Computed values

Co2AlSi2 (P-3m1, No. 164), +3% biaxial strain in the (0001) plane / r2SCAN / calculated band gap 0.00 eV
La6InPb3 (Pmm2, No. 25) / r2SCAN (remark: doubtful: it relaxed to a cell whose proportions differ from the given one's by over 8%) / calculated band gap 0.00 eV
gray As (R-3m, No. 166), -3% uniaxial strain along [11-20] / r²SCAN+rVV10 / calculated band gap 0.00 eV [observed: unstrained As (amorphous): band gap 1.18 eV (300 K)]
Pt3Se8 (R-3, No. 148) / vdW-DF2 / calculated band gap 0.00 eV
ordered Mg0.5Cd0.5Se (P-4m2, No. 115) / HISS / calculated band gap 2.75 eV
BaMgCdSb2 (F222, No. 22) / WC / calculated band gap 0.00 eV
Zr2W2C3 (R-3m, No. 166) / LDA / calculated band gap 0.00 eV
ordered Ba0.25Sr0.75S (P4/mmm, No. 123) / RS-DDH / calculated band gap 3.73 eV
TiSn3S8 (R-3m) / r2SCAN / calculated band gap 0.86 eV
Al2GaBAs4 (Pmm2, No. 25) / r²SCAN+rVV10 / calculated band gap 0.94 eV
ScNb2Al (P4/mmm) / r2SCAN / calculated band gap 0.00 eV
GaO (Immm) / GW (G₀W₀@HSE06) / calculated band gap 3.98 eV